stannite Cu₂MnSnSe₄ by RPBE (remark: doubtful: it includes the strain energy of another functional's geometry) -> formation energy -0.31 eV/atom